Computed values

* NiPdPtAl [Pmmm]: DFT (r2SCAN) width of the hyperbolic region 0.00 eV, mean interband ε″ (800–2500 nm) 36
* La2Rh3AgSn4 [P-4m2]: DFT (r2SCAN) width of the hyperbolic region 0.00 eV, mean interband ε″ (800–2500 nm) 32
* Ba3Rh6PtB2 [R-3m]: DFT (r2SCAN) width of the hyperbolic region 0.00 eV, mean interband ε″ (800–2500 nm) 43
* LaAg2Sn2 [P21/m]: DFT (r2SCAN) width of the hyperbolic region 0.00 eV, mean interband ε″ (800–2500 nm) 30
* Mg10Ag3Au3 [P-62m]: DFT (r2SCAN) width of the hyperbolic region 0.00 eV, mean interband ε″ (800–2500 nm) 70
* LaY2Ag2Al7 [R-3m]: DFT (r2SCAN) width of the hyperbolic region 0.00 eV, mean interband ε″ (800–2500 nm) 29
* AcCd5 [P6/mmm]: DFT (r2SCAN) width of the hyperbolic region 0.00 eV, mean interband ε″ (800–2500 nm) 40
* Y2Ni3Si2 [C2/m]: DFT (r2SCAN) width of the hyperbolic region 0.00 eV, mean interband ε″ (800–2500 nm) 29
* V2MnNi9 [P4/mmm]: DFT (r2SCAN) width of the hyperbolic region 0.00 eV, mean interband ε″ (800–2500 nm) 62
* Au3AlSn [C2/m]: DFT (r2SCAN) width of the hyperbolic region 0.00 eV, mean interband ε″ (800–2500 nm) 56
* LaMg3Zn3 [P63/m]: DFT (r2SCAN) width of the hyperbolic region 0.00 eV, mean interband ε″ (800–2500 nm) 55
* Mg5Zn6Al [Immm]: DFT (r2SCAN) width of the hyperbolic region 0.00 eV, mean interband ε″ (800–2500 nm) 71